Calculations on Mg$_{3}$Zn$_{4}$S$_{2}$Se$_{5}$ [R3m, rhombohedral] with PBEsol yield a calculated widest gap near the Fermi level of 1.503 eV and a calculated gap between filled and empty levels of 1.503 eV.
With HSE06, we obtain for the $\mathrm{Mo_{Y}}$ defect in A-type Y$_{2}$O$_{3}$ [P$\bar{3}$m1, trigonal] (1 in every 12 substituted) a calculated widest gap near the Fermi level of 3.647 eV, a calculated gap between filled and empty levels of 3.647 eV and a net spin moment of the cell of 3 μB. Experiment gives undoped Y2O3 (Ia-3) a band gap of 5.5 eV.
Calculations on NaH$_{3}$PNO$_{3}$ [P6$_{3}$, hexagonal] with HISS yield a calculated widest gap near the Fermi level of 8.077 eV and a calculated gap between filled and empty levels of 8.077 eV.
With HSE06, we obtain for CdZn$_{4}$Se$_{2}$Te$_{3}$ [Cm, monoclinic] a calculated widest gap near the Fermi level of 1.879 eV and a calculated gap between filled and empty levels of 1.879 eV.
With HSE06, we obtain for the $\mathrm{Ag_{Fe}}$ defect in LiLa$_{2}$FeO$_{6}$ [R$\bar{3}$, rhombohedral] (1 in every 4 substituted) (remark: not the ground state) a calculated widest gap near the Fermi level of 2.599 eV, a calculated gap between filled and empty levels of 2.599 eV, a net spin moment of the cell of 9 μB and a largest spin moment on one atom of 2.722 μB.
Calculations on the $\mathrm{Y_{Sr}}$ defect (site 2 of 2) in RaSr$_{3}$S$_{4}$ [Cmmm, orthorhombic] (8.33% Y-doped) with HSE06 yield a calculated widest gap near the Fermi level of 3.139 eV and a calculated gap between filled and empty levels of 0.000 eV.
With HSE06, we obtain for As substituting for P in MgHgSn2P4 [I-4] (1 in 16) a calculated widest gap near the Fermi level of 1.260 eV and a calculated gap between filled and empty levels of 1.260 eV.
With PBEsol, we obtain for CsVI3 [P63/mmc] (remark: not the ground state) a calculated widest gap near the Fermi level of 0.333 eV and a calculated gap between filled and empty levels of 0.333 eV.